## bare RuAl(110), surface Ru atom (bonded to 6 Al and 4 Ru, and to C and O of the adsorbate; level with the adsorbate-free surface's top heavy atom) beside intact adsorbed hexafluoroacetylacetone (enol), coverage 1.00 per nm²
r2SCAN+rVV10 results
smallest bond length d(Ru–Al): 2.53 Å
longest Ru–Al bond length: 2.68 Å
smallest bond length d(Ru–Ru): 2.94 Å
longest Ru–Ru bond length: 2.99 Å
Ru–C bond length to the adsorbate: 2.09 Å
Ru–O bond length to the adsorbate: 2.20 Å